First-principles data

crystal; space group; case; functional; remark; heat of formation [eV atom⁻¹]; lab value
rhombohedral Mg3Zn3SeO5; R32, No. 155; -; PBEsol+D3; -; -1.8; -
CoCuAl; P21/m; -; DFT-PBEsol; -; -0.1; -
CaIrAl3Ga3; P4mm; -; LAK; doubtful: it includes the strain energy of another functional's geometry; -0.5; -
BaAsF; Cmcm; -; DFT-HSE06; doubtful: it includes the strain energy of another functional's geometry; -2.5; -
Be2Zn3SSe4; Imm2; -; PET-OMat-S (machine-learned potential); -; -0.8; -
cubic CaLaPdAu; F-43m, No. 216; -; SevenNet-0 (machine-learned potential); -; -0.8; -
perovskite yttrium orthoscandate; -; -; TM; doubtful: it includes the strain energy of another functional's geometry; -3.7; -
Nb2Pt2S4TeSe3; P1; -; GAM; doubtful: it includes the strain energy of another functional's geometry; -0.2; -
monoclinic Hf2TiSe4Te2; C2/m, No. 12; two-dimensional crystal, 1 layer; rVV10; -; -0.9; -
Sn3Se2S4; P-1; sheet, 1 layer; DFT (LDA); doubtful: it includes the strain energy of another functional's geometry; -0.4; -
tetragonal Ca4MgAg; P4/mmm, No. 123; -; DFT-HSE06; -; -0.1; -
tetragonal CuInSn; P4_2/mmc, No. 131; -; DFT-PBEsol; -; 0.0; -
rhombohedral KInCl3; R-3, No. 148; -; DFT-r2SCAN; -; -1.7; -
YScNi2Zn; Imm2; -; DFT-PBEsol; -; -0.5; -
BeAg2SiTe4; I-4; -; DFT (LDA); -; -0.1; -
YAlO3; Pnma; -; DFT-PBEsol; -; -3.4; formation enthalpy -1813.4 kJ/mol (perovskite, 298 K)